DFT results

beta-trigermanium tetranitride (No. 176), at 15 GPa
functional: r²SCANh
calculated smallest direct gap: 4.299 eV

YAgO₂ (No. 194), at 16 GPa
functional: SOGGA11-X
calculated smallest direct gap: 6.307 eV

CsK₂Cu₃As₂ (No. 166), at 8 GPa
functional: WC
calculated smallest direct gap: 0.428 eV

BeCdSeTe (Pmm2), +1.5% uniaxial strain along [001], other dimensions held
functional: hybrid DFT (HSE06)
calculated smallest direct gap: 1.764 eV

Mg2NF (I41/amd), at 5 GPa
functional: hybrid DFT (HSE06)
calculated smallest direct gap: 3.845 eV

BeZn2CdS4 (P-42m), on the lattice of BeZn2CdSe4
functional: evGW0@r²SCAN
calculated smallest direct gap: 3.040 eV

FrHO (No. 36)
functional: hybrid DFT (HSE06)
calculated smallest direct gap: 4.552 eV

NbOsBi (F-43m)
functional: hybrid DFT (HSE06)
calculated smallest direct gap: 2.147 eV
hole mass (harmonic mean over directions): 0.481 m_e
shear modulus (Hill average): 65.59 GPa
Young's modulus (Hill average): 176.3 GPa
elastic constant C11: 290.7 GPa
elastic constant C12: 137.7 GPa

YLuInF7 (Amm2)
functional: hybrid DFT (HSE06)
calculated smallest direct gap: 5.654 eV

Ge3SeTe2 (P3m1), +2.4% biaxial strain in the (0001) plane, other dimensions held
functional: DFT-PBEsol
calculated smallest direct gap: 0.534 eV

Rb₂LiAlF₆ (No. 164), biaxially strained by -3% in the (112̄0) plane
functional: hybrid DFT (HSE06)
calculated smallest direct gap: 9.410 eV
energy relative to the unstrained cell: 6.100 meV/atom
mean in-plane stress, positive in tension: -2.277 GPa

pyrite-type PtP2 (Pa-3)
functional: hybrid DFT (HSE06)
calculated smallest direct gap: 2.185 eV